Relaxed structures from a DFT study of interstitial H near the interface of amorphous La2O3 on amorphous HfO2

They can include metastable forms and reference structures, such as a clean host or a free molecule. Learned potentials proposed many of the starting structures, and made any amorphous part.

A periodic cell (HHf40La36O134, net moment 1 μB), relaxed in HSE06:
211
Lattice="11 0 0 0 11 0 0 0 24.8596" pbc="T T T"
La 1.976 9.213 0.081
La 1.203 4.684 0.263
O 4.453 6.158 0.315
O 8.272 2.181 0.395
Hf 9.674 7.143 0.352
O 0.583 7.418 0.86
La 7.574 10.552 0.883
O 0.73 10.872 0.889
La 4.387 1.933 1.114
O 8.854 8.544 1.446
O 0.314 3.049 1.493
La 7.606 4.386 1.481
O 5.913 8.609 1.556
O 9.509 5.662 1.731
O 2.893 8.598 2.042
O 6.032 0.61 2.282
O 3.784 3.792 2.387
La 4.039 5.987 2.826
La 0.788 0.829 2.975
O 6.386 5.746 3.049
O 3.275 0.843 3.157
La 4.573 9.791 3.212
La 0.804 8.006 3.296
La 7.713 7.73 3.414
O 9.537 0.227 3.456
O 8.175 3.526 3.547
La 10.648 4.314 3.664
O 1.602 5.926 3.742
La 7.596 1.295 3.987
O 1.022 2.63 4.52
La 3.502 2.788 4.535
O 9.75 7.897 4.46
O 6.591 9.391 4.496
O 1.107 10.04 4.463
O 4.283 4.977 5.028
O 3.866 8.279 5.016
O 5.803 2.318 5.249
La 6.597 4.572 5.255
La 9.886 10.12 5.66
O 10.093 4.429 5.841
O 7.331 6.701 5.813
O 8.43 0.907 6.166
La 2.668 10.517 6.198
La 2.611 6.46 6.292
O 0.681 7.671 6.548
La 5.69 8.297 6.524
La 9.613 6.607 6.61
O 2.86 2.002 6.746
La 0.538 2.707 6.881
O 5.085 10.53 7.103
O 0.581 10.938 7.145
La 6.558 1.301 7.386
O 1.712 4.614 7.626
O 9.14 8.861 7.651
O 3.036 8.842 7.823
O 6.437 3.624 7.916
O 4.321 5.956 7.863
La 3.937 3.603 8.227
La 0.648 8.941 8.505
O 9.606 5.957 8.895
O 5.897 8.228 9.085
O 0.445 2.501 9.299
La 4.35 10.08 9.345
O 7.422 0.315 9.487
O 4.487 1.469 9.54
La 7.666 4.883 9.544
La 8.037 9.048 9.652
La 0.618 5.047 9.836
La 3.992 6.738 9.946
O 1.716 7.188 9.98
O 2.081 10.435 10.001
La 9.696 1.06 10.136
O 2.908 4.167 10.315
O 10.235 9.688 10.363
O 8.872 3.304 10.527
La 2.137 1.561 10.618
O 5.834 4.199 11.151
La 6.173 1.904 11.277
O 3.901 8.677 11.521
O 7.835 6.014 11.716
La 1.306 8.927 11.719
O 8.364 1.197 12.112
O 0.106 1.439 12.111
O 3.823 1.783 12.329
O 0.924 4.699 12.333
O 4.418 6.028 12.341
O 10.793 7.166 12.294
O 7.603 9.57 12.277
La 3.179 4.043 12.679
La 9.573 3.291 12.803
Hf 6.369 5.255 12.84
La 8.686 7.734 13.047
O 2.053 10.765 13.201
O 7.197 3.402 13.323
Hf 4.244 7.843 13.292
O 6.036 0.874 13.566
O 2.212 7.58 13.577
Hf 8.015 10.984 13.581
Hf 0.723 6.195 13.733
O 6.235 7.298 13.671
Hf 3.852 0.531 13.963
Hf 0.406 0.637 13.992
O 9.875 9.915 13.991
O 4.455 9.613 14.353
O 9.599 1.581 14.455
O 5.242 4.521 14.54
O 1.373 2.3 14.576
O 10.608 4.576 14.679
O 7.911 5.872 14.739
O 2.333 5.124 14.804
O 4.29 2.136 15.035
Hf 6.337 2.532 14.954
O 10.346 7.253 14.984
O 4.438 7.207 15.424
H 1.877 8.321 15.391
O 7.729 9.03 15.38
O 7.524 0.812 15.647
Hf 6.619 7.178 15.731
O 2.846 0.154 15.918
Hf 1.135 3.717 15.929
O 8.17 3.382 16.03
Hf 4.036 5.204 16.02
Hf 9.793 8.964 15.992
O 0.009 10.973 15.992
Hf 9.359 5.431 16.097
O 2.072 8.647 16.284
Hf 4.039 9.28 16.346
Hf 9.39 1.411 16.535
O 5.176 0.097 16.579
O 2.977 3.601 16.807
O 5.648 2.883 16.938
O 0.357 5.568 16.911
O 8.629 7.181 16.966
Hf 6.905 10.297 17.042
Hf 3.838 1.696 17.103
O 5.832 8.534 17.108
O 10.801 2.786 17.184
O 5.83 5.654 17.169
O 8.915 10.471 17.393
Hf 1.425 10.453 17.483
O 3.265 6.307 17.639
O 10.917 8.893 17.664
Hf 7.261 3.543 17.904
O 8.773 4.907 18.03
O 1.958 1.4 18.09
O 8.236 1.826 18.245
O 3.401 9.921 18.235
Hf 1.341 6.295 18.469
Hf 4.813 6.221 18.984
O 6.214 10.304 18.957
O 4.57 1.587 19.138
O 1.432 4.428 19.074
Hf 0.535 2.478 19.249
Hf 8.838 6.533 19.18
O 8.484 8.508 19.16
Hf 9.957 9.988 19.259
O 1.058 10.153 19.522
O 6.833 6.51 19.612
O 10.817 6.923 19.668
O 10.263 0.955 19.823
O 4.415 4.5 19.834
O 6.999 3.282 19.87
Hf 4.384 10.672 19.88
O 4.803 7.91 20.097
Hf 6.717 8.663 20.148
O 2.728 6.563 20.154
O 9.903 3.342 20.318
Hf 8.454 1.766 20.488
Hf 5.228 2.748 20.778
O 8.335 10.613 20.767
O 1.728 2.587 20.883
Hf 2.456 4.62 20.931
O 10.34 9.097 21.232
O 3.14 9.586 21.184
O 9.048 5.861 21.294
O 5.669 9.944 21.363
O 0.646 5.205 21.518
Hf 1.203 9.925 21.458
O 4.068 1.002 21.627
O 6.662 1.633 21.727
O 7.557 7.929 21.799
Hf 3.609 7.625 21.857
Hf 10.805 7.019 21.953
O 3.762 3.447 22.071
Hf 10.096 4.038 22.255
O 6.121 4.219 22.319
O 9.074 2.181 22.446
O 1.53 8.099 22.43
Hf 7.351 5.93 22.513
Hf 8.571 9.549 22.53
O 2.986 5.798 22.647
O 1.104 0.401 22.721
O 5.371 6.661 22.705
Hf 2.482 1.958 22.844
Hf 5.009 10.714 23.1
O 0.636 3.113 23.363
O 8.393 4.384 23.428
O 9.716 8.082 23.378
Hf 7.233 2.569 23.533
Hf 4.526 4.748 23.642
O 10.602 5.744 23.669
O 4.117 8.817 23.65
O 6.694 9.442 23.804
O 9.062 10.75 23.956
O 3.387 0.557 24.143
O 6.042 0.975 24.242
O 3.074 3.367 24.397
O 7.424 6.628 24.452
La 10.464 1.435 24.581
Hf 5.686 7.748 24.646
O 5.862 3.623 24.808

A periodic cell (HHf40La36O134, charge -1), relaxed in HSE06:
211
Lattice="11 0 0 0 11 0 0 0 24.8596" pbc="T T T"
La 1.979 9.141 0.101
La 1.179 4.669 0.302
O 4.445 6.165 0.298
Hf 9.654 7.107 0.334
O 8.304 2.182 0.36
O 0.578 7.367 0.858
La 7.608 10.525 0.913
O 0.721 10.813 0.859
La 4.39 1.924 1.081
O 0.313 2.994 1.481
La 7.609 4.33 1.492
O 8.861 8.491 1.474
O 5.915 8.582 1.574
O 9.525 5.6 1.699
O 2.88 8.531 2.062
O 6.025 0.58 2.264
O 3.744 3.743 2.367
La 4.038 5.92 2.823
La 0.749 0.731 2.972
O 6.369 5.697 3.043
O 3.25 0.782 3.11
La 4.561 9.745 3.222
La 0.762 7.922 3.288
O 9.483 0.145 3.432
La 7.688 7.673 3.45
O 8.151 3.454 3.567
La 10.618 4.226 3.708
O 1.567 5.848 3.745
La 7.559 1.221 4.031
O 0.975 2.524 4.514
La 3.463 2.689 4.53
O 9.737 7.796 4.501
O 6.554 9.333 4.501
O 1.06 9.945 4.463
O 4.255 4.88 5.001
O 3.807 8.223 5.055
O 5.755 2.22 5.271
La 6.553 4.487 5.312
La 9.856 10.02 5.695
O 7.293 6.631 5.829
O 10.078 4.34 5.877
O 8.405 0.813 6.195
La 2.644 10.389 6.232
La 2.561 6.32 6.277
La 5.618 8.196 6.582
O 2.822 1.845 6.711
La 9.572 6.509 6.67
O 0.657 7.519 6.665
La 0.506 2.518 6.91
O 5.073 10.439 7.143
O 0.543 10.822 7.151
La 6.532 1.203 7.451
O 1.716 4.426 7.59
O 9.144 8.773 7.681
O 6.432 3.584 7.825
O 4.291 5.903 7.801
O 3.003 8.803 7.912
La 3.922 3.487 8.227
La 0.623 8.854 8.601
O 9.528 5.835 8.965
O 5.851 8.127 9.09
O 0.335 2.317 9.312
La 4.296 10.065 9.423
O 7.389 0.132 9.546
O 4.588 1.44 9.494
La 7.622 4.706 9.567
La 7.985 8.879 9.675
La 0.656 4.895 9.784
La 3.983 6.66 9.936
O 1.681 7.085 10.042
O 2.012 10.393 10.095
O 3.002 4.3 10.22
La 9.594 0.843 10.269
O 8.538 2.932 10.511
O 10.182 9.36 10.512
La 1.929 1.491 10.852
O 5.859 4.167 11.161
La 6.196 1.86 11.338
O 3.925 8.617 11.537
La 1.41 8.711 11.835
O 0.815 3.928 11.919
O 8.095 5.591 11.922
O 10.928 1.242 12.197
O 7.537 9.264 12.229
O 8.331 0.988 12.347
O 3.804 1.792 12.32
O 4.469 5.99 12.335
La 3.05 4.097 12.608
La 9.602 3.321 12.777
O 0.082 6.972 12.799
Hf 6.364 5.125 12.918
La 8.823 7.467 13.004
O 1.962 10.696 13.141
Hf 4.382 7.804 13.331
O 7.15 3.237 13.364
O 5.921 0.742 13.581
Hf 7.731 10.653 13.593
O 6.349 7.17 13.667
O 2.442 7.559 13.731
Hf 0.335 0.533 14.046
Hf 3.698 0.527 13.954
O 9.746 10.069 14.093
O 1.782 2.034 14.346
O 4.42 9.6 14.369
O 5.172 4.375 14.48
O 10.674 4.729 14.649
Hf 0.855 6.656 14.595
O 10.224 2.103 14.808
O 2.305 5 14.853
O 7.816 5.679 14.863
Hf 6.313 2.38 14.973
O 4.288 1.985 15.136
O 9.892 7.252 15.095
H 0.7 8.676 15.226
O 7.637 9.035 15.409
O 7.691 0.809 15.549
O 4.558 7.209 15.483
Hf 1.035 3.41 15.556
Hf 6.644 7.123 15.794
O 2.782 10.895 15.941
Hf 9.845 9.09 15.979
O 8.089 3.329 16.113
Hf 4.063 4.768 16.13
Hf 9.337 5.378 16.138
O 0.018 0.05 16.17
Hf 4.048 9.156 16.371
O 5.246 0.086 16.537
Hf 9.371 1.536 16.731
O 2.762 3.333 16.736
O 0.395 6.029 16.741
O 5.414 3.065 16.91
O 8.457 7.054 17.104
Hf 6.915 10.28 17.066
Hf 3.79 1.521 17.182
O 10.79 3.052 17.155
O 5.903 5.559 17.215
O 2.376 8.394 17.269
O 5.829 8.498 17.265
O 8.902 10.467 17.405
Hf 1.501 10.335 17.536
O 3.334 5.99 17.592
O 10.896 8.952 17.729
Hf 7.098 3.696 17.882
O 1.869 1.352 18.073
O 8.819 4.824 18.094
O 7.873 1.821 18.198
Hf 1.443 6.655 18.297
O 3.549 10.385 18.269
Hf 4.827 6.279 18.922
O 10.148 1.103 18.95
O 1.43 4.607 18.992
O 6.314 10.348 19.02
Hf 0.643 2.701 19.084
Hf 8.873 6.532 19.145
O 4.654 1.722 19.161
O 8.5 8.542 19.211
Hf 9.89 10.039 19.288
O 6.854 6.523 19.64
O 10.847 6.968 19.645
O 0.947 10.318 19.566
O 4.48 4.59 19.826
O 7.068 3.456 19.878
Hf 4.526 10.824 19.945
O 2.756 6.682 20.077
O 4.805 7.963 20.072
Hf 6.704 8.626 20.137
Hf 8.474 1.883 20.329
O 10.008 3.263 20.314
O 1.776 2.671 20.799
Hf 5.289 2.873 20.793
Hf 2.459 4.717 20.812
O 8.589 10.82 20.781
O 10.368 9.125 21.244
O 3.199 9.682 21.17
O 9.083 5.852 21.288
O 5.789 9.963 21.418
O 0.672 5.231 21.512
Hf 1.258 9.954 21.465
O 6.747 1.707 21.624
O 4.166 1.082 21.661
Hf 3.644 7.666 21.832
O 7.608 7.962 21.79
Hf 10.823 7.034 21.913
O 3.757 3.53 22.021
Hf 10.127 4.051 22.258
O 6.135 4.254 22.319
O 9.111 2.212 22.415
O 1.563 8.129 22.411
Hf 7.379 5.952 22.491
Hf 8.613 9.582 22.516
O 3.031 5.864 22.572
O 1.11 0.469 22.65
O 5.411 6.708 22.692
Hf 2.506 2.038 22.786
Hf 5.015 10.713 23.123
O 0.66 3.131 23.355
O 8.408 4.402 23.413
O 9.734 8.098 23.375
Hf 7.285 2.576 23.49
Hf 4.525 4.777 23.621
O 10.618 5.747 23.658
O 4.124 8.828 23.661
O 6.71 9.436 23.844
O 9.081 10.737 23.972
O 3.381 0.6 24.111
O 6.079 0.986 24.194
O 3.086 3.404 24.363
O 7.449 6.634 24.442
La 10.498 1.428 24.551
Hf 5.708 7.75 24.647
O 5.874 3.629 24.782

A periodic cell (HHf40La36O134, charge -1), relaxed in HSE06:
211
Lattice="11 0 0 0 11 0 0 0 24.8596" pbc="T T T"
La 1.967 9.143 0.138
La 1.186 4.648 0.321
O 4.415 6.142 0.309
O 8.272 2.158 0.383
Hf 9.661 7.104 0.378
O 0.565 7.38 0.91
La 7.572 10.519 0.92
O 0.717 10.818 0.891
La 4.374 1.918 1.101
O 0.307 2.989 1.506
La 7.588 4.342 1.493
O 8.816 8.491 1.469
O 5.88 8.574 1.589
O 9.515 5.586 1.717
O 2.882 8.534 2.089
O 6.017 0.589 2.279
O 3.722 3.767 2.362
La 4.025 5.945 2.832
La 0.769 0.77 2.986
O 3.26 0.819 3.101
O 6.363 5.702 3.051
La 4.551 9.765 3.249
La 0.801 7.954 3.377
O 9.509 0.18 3.451
La 7.665 7.696 3.455
O 8.154 3.481 3.57
La 10.615 4.251 3.703
O 1.576 5.857 3.769
La 7.575 1.249 4.011
O 0.995 2.569 4.53
La 3.475 2.728 4.528
O 9.716 7.861 4.471
O 6.548 9.362 4.514
O 1.111 10.01 4.485
O 4.264 4.916 5.008
O 3.818 8.247 5.057
O 5.768 2.256 5.256
La 6.561 4.514 5.31
La 9.875 10.075 5.699
O 7.303 6.651 5.822
O 10.078 4.376 5.874
O 8.402 0.848 6.178
La 2.581 6.37 6.301
La 2.663 10.4 6.281
O 0.67 7.646 6.503
La 9.589 6.566 6.617
La 5.634 8.213 6.609
O 2.853 1.923 6.717
La 0.556 2.606 6.906
O 5.048 10.444 7.164
O 0.565 10.867 7.173
La 6.523 1.226 7.409
O 1.706 4.522 7.612
O 9.124 8.816 7.659
O 4.33 5.88 7.818
O 6.471 3.556 7.905
O 3.039 8.683 7.898
La 3.898 3.525 8.258
La 0.627 8.833 8.544
O 9.59 5.977 8.894
O 5.913 8.175 9.109
O 0.565 2.362 9.323
O 7.439 0.298 9.501
O 4.424 1.431 9.527
La 4.351 9.98 9.476
La 7.722 4.797 9.578
La 8.046 9.014 9.682
La 0.512 4.902 9.891
La 3.864 6.625 9.924
O 1.587 7.09 9.995
O 2.067 10.332 10.023
La 9.748 1.031 10.199
O 2.885 4.218 10.313
O 10.234 9.665 10.359
O 9.245 3.44 10.53
La 2.178 1.43 10.738
O 5.944 4.087 11.1
La 6.077 1.728 11.291
O 3.783 8.454 11.502
O 7.858 5.956 11.756
La 1.3 8.846 11.76
H 4.661 10.799 11.869
O 8.377 1.237 12.101
O 0.097 1.349 12.221
O 4.458 5.921 12.286
O 7.698 9.578 12.322
O 3.812 1.96 12.399
O 0.832 4.691 12.398
O 10.753 7.175 12.405
La 3.098 4.076 12.721
Hf 6.37 5.139 12.792
La 9.631 3.259 12.879
La 8.637 7.697 13.135
O 2.064 10.778 13.165
Hf 4.221 7.705 13.294
O 7.236 3.362 13.377
Hf 8.085 0.033 13.606
O 6.114 0.852 13.58
O 2.221 7.452 13.563
Hf 3.969 0.366 13.739
O 6.218 7.198 13.669
Hf 0.69 6.19 13.827
Hf 0.434 0.584 14.138
O 9.876 9.881 14.141
O 4.397 9.44 14.393
O 9.574 1.497 14.536
O 5.177 4.358 14.457
O 1.274 2.293 14.644
O 10.562 4.579 14.743
Hf 6.282 2.475 14.946
O 2.339 5.041 14.892
O 7.884 5.859 14.886
O 4.247 1.847 15.059
O 10.302 7.248 15.057
O 4.42 7.034 15.448
O 7.659 8.912 15.482
O 7.482 0.729 15.681
Hf 6.5 7.106 15.738
Hf 1.099 3.717 15.985
O 2.678 10.824 15.955
O 8.049 3.278 16.08
Hf 4.095 4.884 16.101
Hf 9.726 8.947 16.089
O 10.96 0.001 16.206
Hf 9.383 5.471 16.179
Hf 3.917 9.117 16.39
O 5.111 10.952 16.566
Hf 9.261 1.425 16.667
O 2.907 3.388 16.812
O 5.438 3.004 16.86
O 0.386 5.649 16.923
Hf 6.829 10.203 17.046
Hf 3.76 1.479 17.116
O 8.76 7.202 17.124
O 10.674 2.874 17.184
O 5.905 5.559 17.192
O 2.216 8.346 17.203
O 5.72 8.414 17.208
O 8.82 10.422 17.466
O 3.327 6.006 17.644
Hf 1.44 10.333 17.583
O 10.847 8.938 17.774
Hf 7.094 3.629 17.866
O 1.85 1.359 18.064
O 8.722 4.873 18.052
O 7.91 1.805 18.227
Hf 1.429 6.604 18.312
O 3.461 10.264 18.309
O 1.426 4.476 19.013
Hf 4.827 6.235 18.962
O 6.249 10.26 19.005
O 4.623 1.659 19.143
O 10.113 1.028 19.167
Hf 0.57 2.601 19.174
Hf 8.886 6.509 19.198
O 8.475 8.489 19.288
Hf 9.85 9.992 19.363
O 6.841 6.505 19.626
O 0.923 10.286 19.612
O 10.854 6.932 19.675
O 4.453 4.545 19.844
O 7.021 3.403 19.874
Hf 4.471 10.77 19.942
O 2.701 6.623 20.095
O 4.777 7.899 20.116
Hf 6.674 8.593 20.185
O 9.935 3.28 20.333
Hf 8.438 1.841 20.367
Hf 5.255 2.817 20.786
Hf 2.427 4.655 20.824
O 8.487 10.739 20.829
O 1.711 2.594 20.86
O 3.16 9.628 21.19
O 9.063 5.841 21.319
O 10.342 9.09 21.287
O 5.732 9.932 21.424
O 0.644 5.183 21.527
Hf 1.231 9.919 21.509
O 4.118 1.036 21.664
O 6.704 1.672 21.652
O 7.559 7.919 21.84
Hf 3.608 7.623 21.865
O 3.73 3.483 22.028
Hf 10.816 6.995 21.96
Hf 10.104 4.016 22.288
O 6.117 4.22 22.328
O 9.083 2.175 22.434
Hf 7.356 5.92 22.534
O 1.538 8.094 22.458
O 2.995 5.817 22.592
Hf 8.575 9.538 22.562
O 1.085 0.425 22.707
O 5.378 6.663 22.718
Hf 2.479 1.996 22.819
Hf 4.986 10.689 23.134
O 0.632 3.099 23.389
O 8.395 4.372 23.444
O 9.704 8.05 23.402
Hf 7.252 2.55 23.51
Hf 4.504 4.748 23.625
O 10.617 5.721 23.688
O 4.101 8.797 23.674
O 6.684 9.415 23.856
O 9.068 10.706 24.001
O 3.365 0.566 24.137
O 6.052 0.962 24.21
O 3.067 3.37 24.375
O 7.411 6.597 24.479
La 10.467 1.406 24.587
Hf 5.679 7.724 24.671
O 5.853 3.611 24.793

A periodic cell (Hf40La36O134), relaxed in r2SCAN:
210
Lattice="11 0 0 0 11 0 0 0 24.8596" pbc="T T T"
La 1.984 9.138 0.098
La 1.216 4.689 0.333
O 4.439 6.178 0.285
Hf 9.66 7.106 0.338
O 8.296 2.185 0.357
O 0.591 7.338 0.853
La 7.636 10.554 0.945
O 0.701 10.794 0.861
La 4.354 1.945 1.089
O 0.309 3.003 1.486
La 7.579 4.346 1.483
O 8.886 8.498 1.477
O 5.914 8.583 1.587
O 9.515 5.607 1.71
O 2.884 8.516 2.074
O 5.996 0.601 2.262
O 3.643 3.802 2.335
La 4.01 5.989 2.83
La 0.699 0.752 2.965
O 6.345 5.71 3.049
O 3.209 0.812 3.095
La 4.54 9.779 3.235
La 0.729 7.949 3.293
O 9.414 0.118 3.369
La 7.664 7.701 3.446
O 8.117 3.451 3.558
La 10.565 4.258 3.695
O 1.531 5.868 3.776
La 7.517 1.208 4.051
O 0.91 2.543 4.524
La 3.398 2.736 4.517
O 9.708 7.801 4.505
O 6.568 9.408 4.52
O 1.028 9.983 4.483
O 4.229 4.9 5.012
O 3.804 8.217 5.033
O 5.7 2.222 5.291
La 6.548 4.489 5.313
La 9.831 10.027 5.72
O 7.278 6.65 5.835
O 9.971 4.351 5.878
O 8.452 0.881 6.233
La 2.535 6.355 6.278
La 2.614 10.418 6.251
O 0.629 7.606 6.612
La 5.601 8.194 6.595
O 2.757 1.861 6.713
La 9.555 6.524 6.667
La 0.406 2.542 6.905
O 5.052 10.443 7.162
O 0.51 10.832 7.204
La 6.525 1.201 7.466
O 1.642 4.471 7.593
O 9.119 8.813 7.728
O 6.426 3.58 7.834
O 4.304 5.903 7.791
O 3.007 8.771 7.915
La 3.896 3.489 8.166
La 0.603 8.834 8.611
O 9.52 5.894 8.988
O 5.848 8.094 9.113
O 0.276 2.33 9.309
La 4.294 10.049 9.445
O 4.534 1.445 9.482
La 7.611 4.72 9.544
O 7.323 0.113 9.604
La 7.972 8.81 9.735
La 0.638 4.922 9.833
La 4.002 6.629 9.938
O 1.7 7.07 10.022
O 1.973 10.362 10.103
La 9.574 0.81 10.233
O 2.998 4.266 10.198
O 8.53 2.917 10.493
O 10.175 9.227 10.636
La 1.935 1.518 10.752
O 5.831 4.169 11.17
La 6.195 1.828 11.311
O 3.916 8.597 11.565
La 1.392 8.686 11.823
O 0.886 3.824 11.945
O 8.097 5.64 11.893
O 10.934 1.194 12.156
O 8.338 0.975 12.341
O 3.797 1.692 12.295
O 7.517 9.239 12.269
O 4.461 5.979 12.384
La 3.13 4.001 12.578
O 0.136 6.683 12.655
La 9.621 3.297 12.756
Hf 6.396 5.136 12.89
La 8.927 7.494 13.017
O 1.941 10.59 13.229
O 7.188 3.251 13.356
Hf 4.39 7.793 13.355
O 5.928 0.761 13.603
Hf 7.725 10.658 13.597
O 6.376 7.157 13.694
O 2.41 7.596 13.81
Hf 0.302 0.496 14.004
Hf 3.671 0.515 13.977
O 9.721 10.059 14.09
O 1.797 1.951 14.36
Hf 0.931 6.422 14.441
O 4.442 9.599 14.384
O 5.303 4.415 14.537
O 10.692 4.645 14.632
O 10.235 2.064 14.831
O 2.382 4.88 14.801
O 8.051 5.82 14.857
Hf 6.318 2.393 14.962
O 10.404 7.595 15.008
O 4.277 2.049 15.101
O 4.582 7.204 15.484
O 7.657 9.029 15.455
O 7.702 0.829 15.559
Hf 1.061 3.336 15.562
Hf 6.674 7.108 15.786
O 2.802 10.9 15.965
O 8.114 3.382 16.13
Hf 4.101 4.727 16.134
Hf 9.733 9.128 16.066
O 0.03 10.916 16.125
Hf 9.424 5.265 16.218
Hf 4.044 9.137 16.368
O 5.244 0.129 16.53
O 0.443 5.908 16.689
Hf 9.346 1.553 16.752
O 2.758 3.327 16.772
O 5.407 3.072 16.928
O 8.702 7.093 17.036
O 2.308 8.383 17.142
Hf 6.88 10.31 17.105
Hf 3.78 1.525 17.187
O 10.755 3.094 17.15
O 5.963 5.575 17.195
O 5.844 8.495 17.27
O 8.862 10.519 17.461
O 3.366 5.993 17.555
Hf 1.498 10.318 17.553
O 10.877 8.96 17.752
Hf 7.08 3.724 17.913
O 1.846 1.344 18.046
O 8.808 4.839 18.144
O 7.849 1.844 18.196
Hf 1.451 6.611 18.257
O 3.546 10.318 18.282
O 10.149 1.118 18.928
Hf 4.84 6.296 18.916
O 1.439 4.605 18.972
O 6.306 10.375 19.038
Hf 0.644 2.704 19.09
O 4.624 1.714 19.157
Hf 8.911 6.566 19.155
O 8.491 8.563 19.18
Hf 9.89 10.059 19.316
O 6.862 6.54 19.603
O 10.879 6.96 19.615
O 0.953 10.342 19.58
O 4.505 4.589 19.795
O 7.071 3.467 19.898
O 2.773 6.679 20.038
Hf 4.507 10.813 19.96
O 4.803 7.983 20.061
Hf 6.706 8.632 20.138
Hf 8.47 1.895 20.344
O 10.013 3.272 20.307
O 1.781 2.666 20.781
Hf 5.281 2.867 20.792
Hf 2.466 4.727 20.801
O 8.585 10.83 20.789
O 10.361 9.112 21.234
O 3.19 9.683 21.184
O 9.089 5.865 21.275
O 5.786 9.961 21.427
O 0.679 5.234 21.491
Hf 1.248 9.951 21.479
O 6.739 1.698 21.623
O 4.161 1.085 21.665
Hf 3.657 7.673 21.835
O 7.612 7.957 21.778
Hf 10.832 7.036 21.929
O 3.755 3.539 22.005
Hf 10.137 4.057 22.26
O 6.138 4.257 22.308
O 9.108 2.217 22.406
O 1.566 8.12 22.417
Hf 7.385 5.952 22.491
Hf 8.595 9.585 22.533
O 1.095 0.478 22.649
O 3.029 5.873 22.556
O 5.417 6.715 22.677
Hf 2.503 2.042 22.782
Hf 5.014 10.719 23.133
O 0.672 3.145 23.339
O 8.416 4.406 23.417
O 9.733 8.11 23.382
Hf 7.278 2.576 23.49
Hf 4.529 4.787 23.611
O 10.626 5.756 23.646
O 4.135 8.828 23.659
O 6.729 9.436 23.845
O 9.082 10.753 23.971
O 3.364 0.594 24.11
O 6.074 0.994 24.198
O 3.091 3.405 24.345
O 7.453 6.637 24.445
La 10.503 1.442 24.548
Hf 5.717 7.76 24.654
O 5.864 3.637 24.769
